Task: estimate the LDA result for Co3Ti3Ge2Si (P-6, No. 174) (remark: doubtful: it includes the strain energy of another functional's geometry).
Answer: heat of formation -0.7 eV per atom

Q: What does PBE give for Si2CGe (R3m, No. 160)?
A: The heat of formation is 0.4 eV per atom.

Task: estimate the PBEsol result for RuGe2 (Cmce, No. 64).
Answer: heat of formation -0.1 eV per atom

Task: estimate the LAK result for Nb2TaZrN4 (P3m1, No. 156) (remark: doubtful: it includes the strain energy of another functional's geometry).
Answer: heat of formation -1.3 eV per atom

Q: What does revTPSS give for Bi3Sr5 (P63/mcm, No. 193) (remark: doubtful: it includes the strain energy of another functional's geometry)?
A: The heat of formation is -1.0 eV per atom.

Task: estimate the PBEsol result for ordered GaP0.25As0.75 (Cm, No. 8).
Answer: heat of formation -0.3 eV per atom

Task: estimate the r2SCAN+D3(BJ) result for AuCsF2 (R-3m, No. 166) (remark: doubtful: it includes the strain energy of another functional's geometry).
Answer: heat of formation -1.5 eV per atom

Task: estimate the LAK result for InGaAlSb3 (Imm2) (remark: doubtful: it includes the strain energy of another functional's geometry).
Answer: heat of formation -0.3 eV per atom

Task: estimate the PBEsol result for B12PbSi (P4/mmm, No. 123) (remark: doubtful: it includes the strain energy of another functional's geometry).
Answer: heat of formation 0.3 eV per atom

Q: What does MACE-MPA-0 (machine-learned potential) give for pyrochlore Lu2Ge2O7 (Fd-3m, No. 227)?
A: The heat of formation is -2.8 eV per atom.

Q: What does SCAN give for Li2AgSb (Fm-3m, No. 225)?
A: The heat of formation is -0.4 eV per atom.

In the lab, AgSbS2 (phase not stated) shows a formation enthalpy of -103 kJ/mol (298 K, EMF).
Task: estimate the PBEsol result for AgSbS2 (R3m).
Answer: heat of formation -0.2 eV per atom